Simulation summary

crystal  space group  theory  remark  energy of mixing from Cd3Hg2Se2Te3 and Zn3Hg2Se2Te3 in the Cm structure [meV/atom]
ordered Zn0.2Cd0.4Hg0.4Se0.4Te0.6  Cm  AM05  doubtful: it includes the strain energy of another functional's geometry  2.132